Ca2PdIn (P4/mmm, tetragonal), (110)-oriented surface, d_slab = 9.9 Å by WC -> density of states within about 0.2 eV of the Fermi level 0.499 states/eV per atom